Simulation summary

formula & space group & functional & heat of formation [eV/atom] & observed \\
\hline
Ca2Ir4PtB4 & Fmmm & DFT-r2SCAN & -0.73 & - \\
Sr4Fe2WMoO12 & P-1 & r²SCAN+U & -2.62 & - \\
C12H34Cl6O14Tb2 & P-1 & r²SCAN+rVV10 & -0.91 & - \\
Bi3VO7 & P-1 & DFT-r2SCAN & -1.77 & - \\
Ti8Al & I4/mmm & DFT-r2SCAN & -0.08 & - \\
Ra2YbB6O12 & R-3 & DFT-r2SCAN & -2.87 & - \\
Cu15Nb2V3Se20 & P-42m & DFT-r2SCAN & -0.59 & - \\
C8H20Br4N2Pb & P21/c & r²SCAN+rVV10 & -0.36 & - \\
LiMgPtSn & F-43m & DFT-r2SCAN & -0.71 & - \\
HoPdGe & Imm2 & DFT-r2SCAN & -1.06 & - \\
MgPdAgIn & F-43m & DFT-r2SCAN & -0.43 & - \\
HfRhGa5 & P4/mmm & DFT-r2SCAN & -0.48 & - \\
PdPt6Cu5 & P2/m & DFT-r2SCAN & -0.13 & - \\
Y2MgIr2 & Immm & DFT-r2SCAN & -0.80 & - \\
ZrZn2Ge & P4/mmm & DFT-r2SCAN & -0.41 & - \\
Cu2SiTe4 & P-42m & r²SCAN+rVV10 & -0.04 & - \\
Tl2HgPuS4 & P2/m & r²SCAN+rVV10 & -0.87 & - \\
MgTiNi & P4/nmm & DFT-r2SCAN & -0.23 & - \\
BaLaFeO4 & Pnma & r²SCAN+U & -2.88 & - \\
Mg3Pt4Ge4 & Immm & DFT-r2SCAN & -0.57 & - \\
Pr6Mg23C & Fm-3m & DFT-r2SCAN & -0.13 & - \\
Ti2AuGa3 & Imm2 & DFT-r2SCAN & -0.43 & - \\
Li3CoGa3O8 & R-3m & r²SCAN+U & -1.99 & - \\
CsCuUSe3 & Cmcm & r²SCAN+rVV10 & -1.35 & - \\
gamma′-Fe4N & Pm-3m & DFT-r2SCAN & -0.06 & formation enthalpy -10.7 kJ/mol (298 K) \\
Zr2CoCu & Amm2 & DFT-r2SCAN & -0.20 & - \\
Sn3Sb & Imm2 & r²SCAN+rVV10 & 0.08 & - \\
BiUS4 & P2/m & r²SCAN+rVV10 & -1.05 & - \\
Hf2MoAl3 & R-3m & DFT-r2SCAN & -0.45 & - \\
Y2FeRu3 & R-3m & DFT-r2SCAN & -0.27 & - \\
Hf4Rh3Cu & I4/mmm & DFT-r2SCAN & -0.69 & - \\
YRhZn4 & F-43m & DFT-r2SCAN & -0.52 & - \\